LAK run on GaAlPSb [P3m1], (11-20) surface, 8.2 Å film finished: E_vac − E_VBM = 5.23 eV
PET-OMat-S (machine-learned potential) run on orthorhombic Al2NiPt [Pmn21, orthorhombic] finished: average volume per atom = 14.0 Å^3/atom
PBE run on orthorhombic HfSi4V (010) [Amm2, orthorhombic], 7.1 Å thin film finished: E_vac − EF = 4.54 eV
PBE run on cubic AsNiSe (001) [P213, cubic], 8.8 Å thin film finished: surface energy γ = 0.44 J/m^2
MACE-MPA-0+D3(BJ) (machine-learned potential) run on tetragonal KLiTe [P4/nmm, tetragonal], I_Te center, 1-in-8 doping, with -1% equibiaxial strain parallel to (001) finished: substitutional energy = -0.08 eV
PBE run on tetragonal CdGaInSe4 [I-4, tetragonal] finished: conduction-band effective mass = 0.12 m_0
PBEsol run on LaZn5 [P6/mmm] finished: lattice parameter along the a axis = 5.366 Å, unit-cell parameter c = 4.191 Å, density ρ = 7.400 g cm⁻³, average nearest-neighbor distance ⟨dNN⟩ = 2.688 Å, average distance from Zn to its 6 nearest neighbors = 2.621 Å; vs observed: a = 5.44, c = 4.24 Å (D2d)
rSCAN run on TiNbRu2 [Fm-3m] (remark: doubtful) finished: DOS within ~0.4 eV of EF = 0.791 states/eV per atom
SevenNet-0 (machine-learned potential) run on tetragonal O8P2ScY [I-4m2, tetragonal] finished: average volume per atom = 11.6 Å^3/atom
PBE run on trigonal Te (0001), 4.0 Å thin film finished: surface energy γ = 0.38 J/m^2
LDA run on rhombohedral AgCu3Mg2 [R-3m, rhombohedral], neutral Cu_Ag center, 24 atoms/cell finished: DOS within ~0.4 eV of EF = 0.373 states/eV per atom
LDA run on monoclinic ordered Hf0.5Zr0.5Se3 [Pm, monoclinic], two-dimensional crystal, 1 layer thick (remark: doubtful) finished: EA = 5.32 eV